Computed values

cerium-doped Hf₀.₅Zr₀.₅O₂ in the polar Pca2_1 phase, Ce on 6.25% of cation sites, (111) epitaxial film, biaxial strain of -3%, alloy modelled by one Hf₁₅Zr₁₅Ce₂O₆₄ SQS, spatially uniform switching by oxygen transit through the metal planes, via Pbcm by HSE06 on r2SCAN+rVV10 geometries (remark: not checked against measurements) → ΔE_sw (switching barrier) 146.5 meV per formula unit
Ca-doped polar orthorhombic ZrO₂ (Pca2₁) with Ca on 3.12% of cation sites and charge-compensating vacancies on 1.56% of O sites, (001) film, +3% biaxial strain, Zr₃₁CaO₆₃ SQS cell, homogeneous polarization switching with polar and spacer layers interchanged by r2SCAN+rVV10 (remark: not checked against measurements; the path passes a structure below both polar states) → ΔE_sw (switching barrier) 7.8 meV per formula unit